## rutile SnO2 in P42/mnm
PBE results
remark: doubtful: it includes the strain energy of another functional's geometry
energy per atom referenced to the C2221 structure: -350.5 meV atom⁻¹

## silica (SiO2) in P6_222
PBE+D3(BJ) results
remark: doubtful: it includes the strain energy of another functional's geometry
energy per atom referenced to the C2221 structure: -6.27 meV atom⁻¹

## Y3TaO7 in Cmme
WC results
remark: doubtful: it includes the strain energy of another functional's geometry
energy per atom referenced to the C2221 structure: 232.4 meV atom⁻¹